Simulation summary

Within r2SCAN meta-GGA, Ir2Zn2In (P-3m1, #164) is found to have a ρ_calc of 12.23 g cm⁻³, a crystal binding energy relative to isolated atoms of 3.97 eV per atom and a total DOS at the Fermi energy of 0.34 per eV per atom.
Within r²SCAN+U+rVV10, Cs2CrTiCl6 (C2/m, #12) is found to have a calculated energy band gap of 1.08 eV.
Within r2SCAN meta-GGA, TiFeGe (P-62m, #189) is found to have a maximum magnetic moment on an individual atom of 2.29 Bohr magnetons, a saturation magnetisation μ_0M_s of 0.00 T, a modulus of the electron spin polarization P(EF) of 0.0 % and an energy of the lowest non-ferromagnetic order relative to the ferromagnetic state of -79 meV per magnetic atom.
Na2NiPdF6 (Pc) (transition: Néel) was studied in r²SCAN+U fit to orders, mean field, where its mean-field T_N from exchange constants fitted to magnetic orderings equals 364 K.
Within r2SCAN meta-GGA, CaMo6Se2S6 (R-3, #148) is found to have a calculated energy band gap of 0.00 eV.
Within r²SCAN+U+rVV10, LiVMoCl6 (P312) is found to have a ρ_calc of 3.07 g cm⁻³ and an energy above the convex hull of competing phases of 44 meV atom⁻¹.
RbNiFeF6 (Imma, #74) was studied in r2SCAN meta-GGA, where its exchange splitting of the conduction band minimum equals 2.23 eV.
Within HSEsol, PbMg2Cl6 (P-31m, #162) is found to have a calculated energy band gap of 5.12 eV.
ZnSiO3 (Cmme) (element: Zn, temperature: 1200, vacancies: 2) was studied in PET-MAD, by classical dynamics (remark: perhaps an upper limit), where its log₁₀ of the zinc self-diffusion coefficient (or its upper limit) from molecular dynamics with a universal machine-learning potential at 1200 K with 2% of Zn sites vacant equals -6.98 cm²/s.
Within DFT (PBE), PrRe2Si2 (Imma, #74) is found to have a G of 92.4 GPa and a tensile modulus of 228 GPa.
Within DFT (PBE), Cs2Tl7I9 (C2/m, #12) is found to have an atomic volume of 75.8 Å³ per atom.
BaAg2C3S2 (P-3m1) was studied in r²SCAN+rVV10, where its net magnetization equals 0.00 μB/atom.